compound; space group; system; functional; shortest C-O interatomic distance [Å]; distance from C to the nearest ideal O lattice site (vacant) [Å]
iridium oxide; P4_2/mnm, No. 136; C in an interstitial position, most stable site, C takes a site of O and pushes that atom out, C next to 1 O, host O displaced off the lattice sites; r2SCAN; 1.26; 0.22